First-principles data

DD-PBE0 on HSE06 geometries run on zinc-blende GaAs, O replacing As paired with Sn replacing Ga, charge +1, spin 1/2, about C3v symmetry, nucleus: Sn with 3 As at 2.61 Å and 1 O at 2.97 Å, part of the defect and with the most spin (remark: this charge is never the stable one; the isotropic part lacks core polarization) finished: ¹¹⁹Sn isotropic hyperfine parameter = -4221 MHz, anisotropic ¹¹⁹Sn hyperfine coupling constant b (A∥ = a + 2b) = -292 MHz